| crystal | space group | system | method | remark | result |
|---|---|---|---|---|---|
| Ru(0001) (clean surface) | - | reaction C4H9S* + NH3 → BuSH + NH2* at a full inhibitor layer of butanethiol (bound by BuSH → C4H9S* + ½ H2; 5.7 per nm²), 1.57 nm² slab cell, gas phase at 10 Pa | transition-state theory on optB88-vdW//r2SCAN+rVV10 | r2SCAN+rVV10 missed its lab check on layers' densities and losses | Arrhenius activation energy for desorption of the gaseous product at 250 °C 0.81 eV; log10[k_des(product) (s⁻¹)] at 250 °C 11.3 |
| regular Si-N bond near the interface of nitrided SiO2 on the polar faces of 4H-SiC | - | 0.3 Å into the amorphous SiO2 from interface 1, the Si face, (0001), of 4H-SiC against nitrided SiO2, total charge 0, reaction: Si-N + H2 → Si-H + H-N | RPBE | one path at one site in one model; not checked against measurements | total-energy change from initial to final state 0.76 eV |
| the reaction MoH2Cp2(g) + 2 SiH4(g) → MoSi2(s) + 5 C2H2(g) + 5 H2(g) | - | - | rev-vdW-DF2 | this method missed its lab check, putting depositions too far uphill | E_elec(products) − E_elec(reactants) 8.92 eV; free energy change of the reaction at 200 °C, 1 bar of each gas 3.49 eV; free energy change of the reaction at 300 °C, 1 bar of each gas 2.48 eV; free energy change of the reaction at 400 °C, 1 bar of each gas 1.46 eV |
| amorphous SiO2 surface bearing 4.1 OH groups per nm² | - | reaction O-H* + HfCp(OMe)3 → O-Hf(C5H5)(OMe)2* + MeOH (HfCp(OMe)3 = (cyclopentadienyl)trimethoxohafnium) at a full inhibitor layer of (dimethylamino)trimethylsilane (bound by SiMe3(NMe2) + H* → SiC3H9* + C2H7N; 2.8 per nm²), less one molecule per cell,, 1.45 nm² slab cell, gas phase at 10 Pa | transition-state theory on rev-vdW-DF2//r2SCAN+rVV10 | not checked against measurements; one patch of a glass that a learned potential made; the slab has a lower form; with estimated vibrations | log10 of the net turnover frequency in s⁻¹ at 150 °C, neglecting competing reactions -0.2; log10 of the net turnover frequency in s⁻¹ at 250 °C, neglecting competing reactions -1.2; log10 of the net turnover frequency in s⁻¹ at 350 °C, neglecting competing reactions -1.8 |
| Pca2_1 HfO2 (001) slab in vacuum (6 cation layers) | - | polar axis c, 1×2 cell, with 2 × (OH⁻ added on the positive face and H⁺ added on the negative face), doped with 1 N for O and 1 F for O per 52 Å² cell, dopants in the outermost cation layer at the polarization's positive face | r2SCAN+rVV10 | this method missed its lab check; includes a lasting rearrangement of the host | dopant segregation energy with respect to the film centre (negative if favourable) -1.142 eV per N |
| hydroxylated m-ZrO2(-111) surface (4.5 bridging OH/nm²) | - | inhibitor layer of 3-hexyne (bound by hexyne + H* → C6H11*), 1.33 nm² supercell | ωB97M-V//r2SCAN+rVV10 | r2SCAN+rVV10 missed its lab check on layers' densities and losses; sensitive to the site; this layer may not form | saturation uptake per unit area, until sites run out or further molecules gain over 0.5 eV less than the first 3.0 molecules per nm² |
| non-crystalline In-Zn oxide of metal composition In:Zn = 5:1 | - | In atom (bonded to 5 O at 2.08 to 2.26 Å), pristine, quenched model 1 | r2SCAN with semicore states | such values missed their lab check, which had only other elements; a learned potential made the glass | indium-115 quadrupolar coupling C_Q 335 MHz |
| H2O at the mono-Cl-terminated Si(111) surface, one Cl per topmost Si | - | non-dissociative adsorption, θ = 0.87 nm⁻² | RPBE-D3//r2SCAN+rVV10 | not checked against measurements | energy of adsorption, negative when adsorption is favorable -0.13 eV |
| gas-phase dissociative electron attachment e⁻ + ZnEt(NCO) → ZnEt⁻ + NCO | - | - | CCSD(T)//ωB97X-D3(BJ) | not checked against measurements | 0 K thermochemical limit for the reaction 3.89 eV |
| ScAl3 | Pm-3m, No. 221 | diffusion of interstitial helium, exposed to helium at 1 bar, assuming the solute remains dilute and no compound precipitates | RPBE + harmonic transition-state theory on rescaled r2SCAN geometries and vibrations | not checked against measurements | log10 permeability in atoms/(m·s) at 100 °C -37.1; log10 permeability in atoms/(m·s) at 400 °C -13.2; log10 permeability in atoms/(m·s) at 800 °C -2.1 |
| low-density a-InGaZnO4 model with ρ = 4.75 g·cm⁻³ | - | In atom (bonded to 5 O; to 4 O without the defect; 2.97 Å from the defect) at an O vacancy (charge +2; the missing O was bonded to 1 In and 1 Ga; nearest metals In at 2.4 Å, Ga at 2.5 Å, In at 3.0 Å, Ga at 3.3 Å and Zn at 3.3 Å) | r2SCAN meta-GGA | such values missed their lab check, which had only other elements; a learned potential made the glass; includes a lasting rearrangement of the glass | indium-115 quadrupolar coupling C_Q -260 MHz; asymmetry ηQ of the quadrupole coupling tensor 0.74 |
| GeO2/Ge(001) structure after nitridation | - | model's 10 Ge atoms bonded to three O and one N in the amorphous GeO2 in a stack | PBEsol on HSE06 geometries | atoms' shifts narrowly missed their lab check; one small model of the interface; includes this model's interface dipole | mean initial-state Ge 2p core-level shift (CLS), referenced to the average BE inside the Ge 0.24 eV; lowest initial-state Ge 2p BE shift with respect to the average line position in the Ge interior 0.01 eV; initial-state Ge 2p binding energy shift (maximum value, zero at the mean line inside the Ge) 0.59 eV |
| an adlayer of atomic Cl on Mo(111) | - | 1.2 nm² cell | r2SCAN+rVV10//rev-vdW-DF2 | the surface itself rearranges | ΔEf per adsorbate at 11.6 nm^-2 vs. Cl2(g), mean -2.58 eV; ΔEf per adsorbate at 12.5 nm^-2 vs. Cl2(g), mean -2.44 eV; ΔEf per adsorbate at 13.3 nm^-2 vs. Cl2(g), mean -2.27 eV; ΔEf per adsorbate at 15.0 nm^-2 vs. Cl2(g), mean -1.99 eV |
| amorphous Si3N4 with 4.3 NH2 and 4.3 NH per nm² | - | reaction N-H* + Hf(MeCp)2Me(OMe) → N-Hf(MeCp)2Me* + MeOH (Hf(MeCp)2Me(OMe) = methoxo(methyl)bis(methylcyclopentadienyl)hafnium) at a full inhibitor layer of acetylacetone (enol) (bound by Hacac + NH2* → C5H7O2* + NH3; 3.4 per nm²), 1.16 nm² cell, gas at 10 Pa | transition-state theory on rev-vdW-DF2//r2SCAN+rVV10 | not checked against measurements; from a constrained structure, not a true saddle; its edge-sharing tetrahedra may be unusually reactive; one patch of a glass that a learned potential made; the slab has a lower form; with estimated vibrations | log10 of the first-order rate constant for reaction of the adsorbed species, in s⁻¹, at 250 °C -72.8 |
| W(110) (clean surface) | - | reaction HfCp2Me2 → C12H15Hf* + H* (by C-H scission; HfCp2Me2 = bis(cyclopentadienyl)dimethylhafnium), 1.13 nm² slab cell, gas phase at 10 Pa | transition-state theory on optB88-vdW//r2SCAN+rVV10 | r2SCAN+rVV10 missed its lab check on sticking probabilities; a higher saddle may lie on the way; a lower path may exist; with estimated vibrations | log10 of the reaction probability at 250 °C 0.0 |
| clean MgO(100) surface with an adsorbed Rh_5 cluster | - | no chemical reaction with the support | DFT (PBEsol) | the same calculation in r2SCAN+rVV10 missed its lab check; the flat form isn't level | energy of the heaped or upright form less the flat-lying form -1.85 eV |